[r2SCAN+rVV10 with independent particles and r2SCAN+rVV10's gap, where absorption reaches 1 per μm] orthorhombic KTlTe3 (space group Imm2, No. 44), gap: own, wavelength: 2000, thickness: 500 (remark: by direct transitions alone, 0.31 eV above the indirect gap): threshold energy hν for an absorption coefficient of 1 per micron = 1.12 eV
[r2SCAN] FeSi-type ZrSb: r2SCAN plasma frequency = 3.83 eV, 300 K resistivity of 8-nm-wide square nanowires calculated with the r²SCAN functional = 44.5 μΩ·cm, ρ_ph(77 K) from Ziman's formula with r2SCAN = 3.62 μΩ·cm, r2SCAN phonon-limited TCR at 300 K = 0.36 % per K, τ_Drude(300 K) = 14.3 fs, resistivity ratio of the least conductive to the most conductive direction at the r2SCAN level = 1
[DD-RSH-CAM with spin-orbit coupling] Hf2TiGeO8 (space group I-4): calculated band gap E_g = 6.16 eV
[r2SCAN] monoclinic Sr2(CO3)F2 (space group Cm, No. 8): enthalpy of formation = -3.06 eV atom⁻¹
[r2SCAN] orthorhombic NaDyTi2O6 (space group Pmn2_1, No. 31) (remark: 4f moments left out): net magnetization = 0.00 Bohr magnetons per atom
[anisotropic Eliashberg theory in PBEsol] SrPtH3 (space group I4/mcm): anisotropic Eliashberg T_c = 1.1 K
[HSE06 with spin-orbit coupling] tetragonal Ag2BrCl (space group P4mm, No. 99): calculated band gap E_g = 2.35 eV
[r2SCAN] MgNi2Be2 (space group I4/mmm): mass per unit volume = 4.56 g/cc, energy above the convex hull of competing phases = 357 meV per atom, cohesive energy per atom = 3.73 eV atom⁻¹, total density of states (TDOS) at E_F = 0.42 per eV per atom